Calculated properties

* Mg2CdZnO4 (space group I-42m, no. 121), nitrogen dopant on an oxygen site (N_O): HSE06 ε(+/0) − E_v 0.67 eV, E_c − ε(+/0) 2.31 eV, ε(0/-) − E_v 2.14 eV, E_c − ε(0/-) 0.85 eV